interface-adjacent H interstitial at the coherent Al0.25Ga0.75N/GaN(0001) heterointerface, 0.1 Å into the Al0.25Ga0.75N from interface 2, the N face, (000-1), of GaN against Al0.25Ga0.75N, bonded to 1 Ga + 1 N at charge +1, bonded to 1 Al + 2 Ga at charge -1 by HSE06 (remark: one site in one model; this method missed its lab check) → 1H isotropic hyperfine interaction at the main spin-bearing atom, charge state 0 1187.8 MHz
reaction Al(N(CH3)2)F2* → AlF2* + N(CH3)2* on Al/Co-terminated CoAl(110) by optB88-vdW//rev-vdW-DF2 (remark: the same calculation in rev-vdW-DF2 missed its lab check) → barrier height from the adsorbed reactant to the transition state 0.73 eV, ETS relative to the gas-phase reactant -1.58 eV
clean Ru(0001), surface Ru atom (bonded to 9 Ru, and to O of the adsorbate; 0.1 Å above the adsorbate-free surface's top heavy atom) beside intact adsorbed SiMe3(OEt), θ = 0.99 nm⁻² by PBEsol ΔSCF on r²SCAN+rVV10 geometries (remark: its lab check passed, but had no case like this; at best metastable, as a reacted form is lower) → Ru 3d5/2 core-level binding energy (CLBE, Fermi-level reference, aligned to one measured peak) 279.79 eV, Ru 3d5/2 binding energy shift relative to the substrate peak -0.21 eV
alpha-tellurium(IV) oxide (P4_12_12), interstitial Na atom by r²SCAN with HSE06 band edges (remark: the carriers may be the host's own; a lower state may be missing; a further charge may be stable) → only thermodynamically stable charge state 1 e
wurtzite ZnO (P63mc), Ru on Zn's site, charge +1, spin 5/2, about C3v symmetry, nucleus: O with 4 Zn at 1.95 to 1.97 Å, 4.98 Å from the atom with the most spin, mean of 9 alike by r²SCAN on HSE06 geometries (remark: in a test radical the isotropic part was over 25% off the all-electron value) → ¹⁷O Fermi contact term -0.76 MHz, anisotropic part b of the ¹⁷O hyperfine interaction (A∥ = a_iso + 2b) -0.26 MHz
melt-quenched amorphous InGaZnO4 (quench rate 3 K/ps), In atom (neighbours O at 2.09, 2.14, 2.15, 2.18 and 2.31 Å; nearest metal Ga at 3.06 Å; 2.05 Å from the defect) at an O vacancy (charge +1; the missing O was bonded to 2 In and 1 Zn; nearest metals In at 2.0 Å, In at 2.1 Å, Zn at 2.1 Å, Ga at 2.9 Å and Zn at 3.4 Å) by HSE06 on r²SCAN geometries (remark: not checked against measurements; a learned potential made the glass; this method's Ga and In couplings were 30 to 70% too small in two measured radicals; the isotropic part lacks core polarization; this form is never the stable one in HSE06) → ¹¹⁵In Fermi contact hyperfine coupling 948 MHz, ¹¹⁵In HFCC (smallest-magnitude principal component) 915 MHz, principal hyperfine parameter Aii of ¹¹⁵In (second largest in magnitude) 920 MHz, principal hyperfine parameter Aii of ¹¹⁵In (largest in magnitude) 1010 MHz
reaction Sc(Me-amd)Cp2(g) + Al(N(CH3)2)3(g) → ScAl(s) + 3 CH3NCH2(g) + 6 C2H2(g) + 2 HCN(g) + 4 H2(g), Me-amd: N,N'-dimethylacetamidinate by optB88-vdW//rev-vdW-DF2 (remark: this method missed its lab check, putting depositions too far uphill) → E_elec(products) − E_elec(reactants) 24.17 eV, free energy of reaction, ΔGr, at 200 °C and a partial pressure of 1 bar for each gas 12.89 eV, free energy of reaction, ΔGr, at 300 °C and a partial pressure of 1 bar for each gas 10.91 eV, free energy of reaction, ΔGr, at 400 °C and a partial pressure of 1 bar for each gas 8.91 eV
wurtzite AlN with Mg on 12.5% of the cation sites and Hf on 12.5% of the cation sites, with the dopants filling adjacent basal planes in turn, stress-free, Al36Mg6Hf6N48 cell by LDA (remark: the same calculation in r2SCAN+rVV10 missed its lab check) → electronic dielectric constant in the basal plane 5.07, ε∞ parallel to c 5.15
bare Si(111), with adatoms and rest atoms (2×2), surface Si atom (bonded to 4 Si; 1.8 Å below the surface's top heavy atom; one of 9 alike) by HSE06 ΔSCF on r²SCAN+rVV10 geometries (remark: the real surface's full reconstruction is left out) → EB(Si 2p3/2) (E_vac = 0, calibrated to one experimental line) 104.19 eV, Si 2p3/2 binding energy shift relative to the substrate peak 0.09 eV
a-In-Ga-Zn-O with an In:Ga:Zn atomic ratio of 1:4:1 by DD-PBE0 (remark: a learned potential made the glass; larger cells give narrower gaps) → computed bandgap with tail states included 4.12 eV
clean Mo(110), tricarbonyl(cycloheptatriene)molybdenum adsorbed on a full inhibitor layer of ethanol (bound by EtOH → C2H5O* + ½ H2; 5.9 per nm²), less one molecule per cell,, simulation cell cross-section 1.54 nm² by transition-state theory on optB88-vdW//r²SCAN+rVV10 (remark: not checked against measurements; it binds more strongly between the inhibitors; the reference layer relaxed to a lower form; with estimated vibrations) → common logarithm of k_des in s⁻¹ for the molecularly adsorbed species leaving intact at 150 °C 10.8, common logarithm of k_des in s⁻¹ for the molecularly adsorbed species leaving intact at 250 °C 12.2, common logarithm of k_des in s⁻¹ for the molecularly adsorbed species leaving intact at 350 °C 13.1
cod/Pt(111), 1.69 nm² cell, cod: 1,5-cyclooctadiene by r²SCAN+rVV10//rev-vdW-DF2 (remark: not checked against measurements; a forced packing, past saturation) → average binding energy per adsorbate at 3.5 per nm², with negative meaning bound -1.82 eV, average binding energy per adsorbate at 4.1 per nm², with negative meaning bound -1.16 eV